{"formula": "BaAu6Si", "sg": "R-3m, #166", "xc": "DFT (r2SCAN)", "R(450 nm) [%]": 56, "R(550 nm) [%]": 61, "R(633 nm) [%]": 56, "R(650 nm) [%]": 55}
{"formula": "BaPd6In6", "sg": "Immm, #71", "xc": "DFT (r2SCAN)", "ρλ along the worst axis [×10⁻¹⁶ Ω m²]": 32.4}
{"formula": "C7H13N3", "sg": "P-1, #2", "xc": "r2SCAN+rVV10", "ΔE_hull [meV per atom]": 132, "cohesion energy [eV atom⁻¹]": 4.41, "calculated density [g/cm³]": 1.33}
{"formula": "Eu2MgWO6", "sg": "I4/m, #87", "xc": "DFT (r2SCAN)", "volume [Å^3/atom]": 12}
{"formula": "AgTeO4", "sg": "C2/c, #15", "xc": "DFT (r2SCAN)", "average electron effective mass [mₑ]": 1.60}
{"formula": "La2YTaO7", "sg": "Cmcm, #63", "xc": "DFT (r2SCAN)", "m_e*[001] [mₑ]": 0.97, "electron effective mass along the b axis [mₑ]": 4.9, "conduction-band effective mass along a [mₑ]": 8.2}
{"formula": "La2MgNi3As4", "sg": "P-4m2, #115", "xc": "DFT (r2SCAN)", "interband contribution to ε_2 at 3 eV": 12, "interband contribution to ε_2 at 5 eV": 9.7}
{"formula": "Y4InTe2", "sg": "Cmcm, #63", "xc": "r2SCAN+rVV10", "number of 4d electrons per yttrium atom in filled states": 2.1, "occupied Y 4d band center relative to the Fermi level [eV]": -2.21, "number of 5s electrons per indium atom in filled states": 1.3, "occupied In 5s band center relative to the Fermi level [eV]": -5.55, "number of 5p electrons per indium atom in filled states": 2.7, "occupied In 5p band center relative to the Fermi level [eV]": -1.48}
{"formula": "Co3Pt", "sg": "Cmmm, #65", "xc": "DFT (r2SCAN)", "saturation magnetisation μ_0M_s [T]": 1.48, "spin polarisation P(E_F) [%]": -66, "experiment": "Co3Pt (phase not stated): saturation magnetisation = 1.382 T"}
{"formula": "Mg3In6Sn2", "sg": "P1, #1", "xc": "DFT (r2SCAN)", "number of 5s electrons per indium atom in filled states": 1.4, "occupied In 5s band center relative to the Fermi level [eV]": -4.92, "number of 5p electrons per indium atom in filled states": 2.1, "occupied In 5p band center relative to the Fermi level [eV]": -3.13, "number of 5s electrons per tin atom in filled states": 1.6, "occupied Sn 5s band center relative to the Fermi level [eV]": -6.85}
{"formula": "RbNa5Be8O11", "sg": "P-1", "xc": "DFT (r2SCAN)", "V_zz(Rb) [×10²¹ V/m²]": 6.93, "EFG asymmetry (Rb)": 0.49, "Rb quadrupolar coupling constant C_Q (absolute value) [MHz]": 22.4, "position of the highest-frequency peak in the rubidium NQR spectrum [MHz]": 11.6}
{"formula": "Zr6PtBi", "sg": "Pm-3, #200", "xc": "DFT (r2SCAN)", "unscreened Drude plasma frequency ħω_p [eV]": 2.57, "lowest plasmon frequency [eV]": 16.59, "−ε′/ε″ (633 nm)": 0.71, "α_s (opaque sample) [%]": 34, "fraction of daylight transmitted by a 10-nm-thick film [%]": 23, "avg. Im ε_inter for λ from 800 to 2500 nm": 56}